With r2SCAN meta-GGA, we obtain for slip by 1/6[11-2] on (111) in Pt3Ti (Pm-3m) (between atomic planes 2.26 Å apart) (remark: not checked against measurements; this method probably overstates the magnetism; the energy rises all the way to the end) an unstable stacking energy, atoms relaxed only perpendicular to the fault plane of 610 mJ/m² and a fraction of the full slip at which the generalized stacking fault energy peaks, relaxed only along the normal of 1.
With HSE06 on r2SCAN geometries, we obtain for 1/3[21̄1̄0](0001) slip in AlN (P6₃mc) (in the shuffle set) (remark: not checked against measurements) a γ_usf, relaxed parallel as well as perpendicular to the slip plane of 2754 mJ/m².
Calculations on 1/2[111̄](112) slip in TiAl₃ (I4/mmm) (between atomic planes 2.29 Å apart) with LDA on r2SCAN geometries (remark: not checked against measurements) yield an unstable stacking energy, atoms relaxed only perpendicular to the fault plane of 1550 mJ/m².
With r2SCAN meta-GGA, we obtain for 1/3[1̄21̄0](101̄0) slip in Hf (P6₃/mmc) (remark: not checked against measurements) an unstable stacking energy, atoms relaxed only perpendicular to the fault plane of 402 mJ/m², a fraction of the full slip at which the generalized stacking fault energy peaks, relaxed only along the normal of 0.38 and a theoretical shear strength from the maximum slope of the γ-surface slip path, with relaxation only perpendicular to the slip plane of 5.15 GPa.
With HSE06 on r2SCAN geometries, we obtain for 1/2[11̄0](111) slip in CdS (F4̄3m) (in the glide set) (remark: not checked against measurements) a γ_usf, relaxed parallel as well as perpendicular to the slip plane of 591 mJ/m².
With RPBE on r2SCAN geometries, we obtain for 1/2[11̄1](110) slip in W (Im3̄m) (under 3% tensile strain along the plane's normal, counting the work against that constant stress) (remark: not checked against measurements) an unstable stacking energy, atoms relaxed only perpendicular to the fault plane of 1413 mJ/m².
Calculations on slip by 1/2[1-10] on (111) in ZnTe (F-43m) (in the shuffle set, under 2% compressive biaxial strain in the plane) with PBEsol on r2SCAN geometries (remark: not checked against measurements) yield a γ_usf, relaxed parallel as well as perpendicular to the slip plane of 599 mJ/m².
Calculations on 1/6[1̄1̄2](111) slip in HfC (Fm3̄m) with RPBE on r2SCAN geometries (remark: not checked against measurements; the energy rises all the way to the end) yield an unstable stacking energy, atoms relaxed only perpendicular to the fault plane of 2695 mJ/m².